Simulation summary

adsorbate-free cubic-phase TaN(100) with structural distortion, surface Ta atom (bonded to H and 5 N, and to Si of the adsorbate; 0.6 Å below the adsorbate-free surface's top heavy atom; one of 2 alike) beside reacted Si2H6 (split into 2 × SiH3 (on Ta)), areal coverage of 0.65 per square nanometer by PBEsol ΔSCF on r2SCAN+rVV10 geometries (remark: its lab check passed, but had no case like this; the thin slab distorts; the surface is metastable, as it has a lower form; the slab is probably too thin, so it may be 0.4 eV off; other products may be lower) => E_B(Ta 4f7/2) − E_B(substrate Ta 4f7/2) -0.27 eV